Calculated properties

According to PBE0-D3(BJ)/SMD//B3LYP-D4, the HCl-assisted H2O2 oxidation of the Si-Si bond of the Si model cluster SiH2(OH)-SiH3 in aqueous solution (3 further explicit waters, etchant at 1 mol/L, its parts already together, multistep oxidation) (remark: this method missed its lab check) has a Gibbs energy barrier at 25 °C (largest rise from the reactants or any minimum reached first) of 81.9 kJ/mol and a log10 of the Eyring rate per bond in s⁻¹ (25 °C, 1 mol/L of preassociated etchant) of -1.6.
According to LC-ωPBE-D3(BJ)/SMD//B3LYP-D4, aqueous-phase HO2⁻ oxidation of the Si-H bond, with SiH2(NH2)-H as a cluster model of hydrogen-rich nitride or polysilazane (3 further explicit waters, etchant at 1 mol/L, an alternative to the lowest path found, multistep oxidation) (remark: this method missed its lab check; rough, as a constrained structure stands in for a saddle) has a Gibbs energy barrier at 25 °C (largest rise from the reactants or any minimum reached first) of 112.5 kJ/mol.
At the PBE0-D3(BJ)/SMD//B3LYP-D4 level, Si-Ge bond breaking by OH⁻(aq) in SiGe modeled as a SiH2(GeH3)-GeH3 cluster (1 further explicit water, etchant at 1 mol/L, associative path) (remark: this method missed its lab check; with so few waters the barrier may be far off; ωB97M-V's barriers for Ge and SiGe are far above those from measured etch rates) shows a Gibbs energy barrier at 25 °C (largest rise from the reactants or any minimum reached first) of 42.9 kJ/mol and a log10 of the Eyring rate per bond in s⁻¹ (25 °C, 1 mol/L of etchant) of 5.3.
At the LC-ωPBE-D3(BJ)/SMD//B3LYP-D4 level, Ge-Ge bond cleavage in GeH(GeH3)2-GeH3 (a cluster model of germanium) by NH2O⁻ in aqueous solution (3 further explicit waters, etchant at 1 mol/L, direct path with no adduct) (remark: this method missed its lab check; ωB97M-V's barriers for Ge and SiGe are far above those from measured etch rates) shows a Gibbs energy barrier at 25 °C (largest rise from the reactants or any minimum reached first) of 136.5 kJ/mol and a log10 of the Eyring rate per bond in s⁻¹ (25 °C, 1 mol/L of etchant) of -11.1.
According to LC-ωPBE-D3(BJ)/SMD//B3LYP-D4, the aqueous cleavage of the In-N bond of InF2(H2O)-NHIn(OH)2(H2O) (a cluster model of InN) by HCl (3 further explicit waters, etchant at 1 mol/L, its parts already together, a path on which the metal first binds the new group) (remark: this method missed its lab check; the metal has fewer neighbors than in many solids, so may react far more easily than its film; the metal may hold too few waters; ωB97M-V's barriers on metals are below measured ones; forms with a further bridge, which can be much lower, were left out) has a Gibbs energy barrier at 25 °C (largest rise from the reactants or any minimum reached first) of 76.5 kJ/mol and a log10 of the Eyring rate per bond in s⁻¹ (25 °C, 1 mol/L of preassociated etchant) of -0.6.
According to LC-ωPBE-D3(BJ)/SMD//B3LYP-D4, aqueous In-N scission with HF as the etching species (InF2(H2O)-NHIn(OH)2(H2O) cluster for InN) (3 further explicit waters, etchant at 1 mol/L, a path on which the metal first binds the new group) (remark: this method missed its lab check; the metal has fewer neighbors than in many solids, so may react far more easily than its film; the metal may hold too few waters; ωB97M-V's barriers on metals are below measured ones; forms with a further bridge, which can be much lower, were left out) has a Gibbs energy barrier at 25 °C (largest rise from the reactants or any minimum reached first) of 78.1 kJ/mol and a log10 of the Eyring rate per bond in s⁻¹ (25 °C, 1 mol/L of etchant) of -0.9.
At the PBE0-D3(BJ)/SMD//B3LYP-D4 level, Ge–O bond cleavage in Ge(OH)3-OGe(OH)3 (a cluster model of GeO2) by F⁻ in aqueous solution (6 further explicit waters, etchant at 1 mol/L, associative path) (remark: this method missed its lab check) shows a Gibbs energy barrier at 25 °C (largest rise from the reactants or any minimum reached first) of 46.9 kJ/mol and a log10 of the Eyring rate per bond in s⁻¹ (25 °C, 1 mol/L of etchant) of 4.6.
According to PBE0-D3(BJ)/SMD//B3LYP-D4, the aqueous cleavage of the Si-O bond of Si(CF3)(OH)2-OSiH3 (a cluster model of a low-k film or a silane's monolayer) by water (helped by H3PO4) (3 further explicit waters, etchant at 1 mol/L, an alternative to the lowest path found, associative path) (remark: this method missed its lab check) has a Gibbs energy barrier at 25 °C (largest rise from the reactants or any minimum reached first) of 52.8 kJ/mol.
According to r²SCAN-D4/SMD//B3LYP-D4, the aqueous cleavage of the Si-Sb bond of Si(OH)3-SbH2 (a cluster model of antimony-doped silicon) by HF (3 further explicit waters, etchant at 1 mol/L, associative path) (remark: this method missed its lab check) has a Gibbs energy barrier at 25 °C (largest rise from the reactants or any minimum reached first) of 46.5 kJ/mol and a log10 of the Eyring rate per bond in s⁻¹ (25 °C, 1 mol/L of etchant) of 4.6.
According to ωB97M-V/SMD//B3LYP-D4, the oxidation of the Si-Ge bond of SiH2(OH)-GeH3, a molecular model of SiGe, by CH₃C(O)OOH with HF in aqueous solution (3 further explicit waters, etchant at 1 mol/L, its parts already together, multistep oxidation) (remark: this method missed its lab check; ωB97M-V's barriers for Ge and SiGe are far above those from measured etch rates) has a Gibbs energy barrier at 25 °C (largest rise from the reactants or any minimum reached first) of 81.3 kJ/mol and a log10 of the Eyring rate per bond in s⁻¹ (25 °C, 1 mol/L of preassociated etchant) of -1.4.
At the ωB97M-V/C-PCM//B3LYP-D4 level, hydrolytic cleavage of the silicon–oxygen bond of the SiO2 model compound SiF3-OSi(OSiH3)3 facilitated by aqueous H3PO4 (3 further explicit waters, etchant at 1 mol/L, an alternative to the lowest path found, associative path) (remark: this method missed its lab check; rough, as a constrained structure stands in for a saddle) shows a Gibbs energy barrier at 25 °C (largest rise from the reactants or any minimum reached first) of 57.3 kJ/mol.
According to ωB97M-V/SMD//B3LYP-D4, the aqueous cleavage of the Si-F bond of Si(SiH3)3-F (a cluster model of silicon after a halogen's etch) by water (6 further explicit waters, in pure water, an alternative to the lowest path found, associative path) (remark: this method missed its lab check; rough, as a constrained structure stands in for a saddle) has a Gibbs energy barrier at 25 °C (largest rise from the reactants or any minimum reached first) of 62.3 kJ/mol.
According to PBE0-D3(BJ)/SMD//B3LYP-D4, NH3-mediated hydrolytic cleavage of the Si–Si bond of the silicon model cluster SiH(SiH3)F-SiH3 in water (3 further explicit waters, etchant at 1 mol/L, an alternative to the lowest path found, associative path) (remark: this method missed its lab check) has a Gibbs energy barrier at 25 °C (largest rise from the reactants or any minimum reached first) of 48.5 kJ/mol.
At the LC-ωPBE-D3(BJ)/SMD//B3LYP-D4 level, the wet-chemical oxidation of the Si-H bond of Si(OH)3-H by H2O2 with added HCl in aqueous solution (3 further explicit waters, etchant at 1 mol/L, its parts already together, an alternative to the lowest path found, multistep oxidation) (remark: this method missed its lab check) shows a Gibbs energy barrier at 25 °C (largest rise from the reactants or any minimum reached first) of 126.1 kJ/mol.
According to LC-ωPBE-D3(BJ)/SMD//B3LYP-D4, splitting of Si(OH)F2–CH3 (a cluster mimicking low-k organosilica) at the Si–C bond by HF and H3O⁺ acting together in water (3 further explicit waters, etchant at 1 mol/L, its parts already together, associative path) (remark: this method missed its lab check) has a Gibbs energy barrier at 25 °C (largest rise from the reactants or any minimum reached first) of 153.3 kJ/mol and a log10 of the Eyring rate per bond in s⁻¹ (25 °C, 1 mol/L of preassociated etchant) of -14.1.
At the r²SCAN-D4/SMD//B3LYP-D4 level, the aqueous-phase oxidation of SiH2(GeH3)-GeH3 (a model cluster for SiGe) with HOCl at the Si-Ge bond (3 further explicit waters, etchant at 1 mol/L, an alternative to the lowest path found, multistep oxidation) (remark: this method missed its lab check; only the oxidant's O transfer was searched, and its Cl transfer may be much faster; ωB97M-V's barriers for Ge and SiGe are far above those from measured etch rates) shows a Gibbs energy barrier at 25 °C (largest rise from the reactants or any minimum reached first) of 75.5 kJ/mol.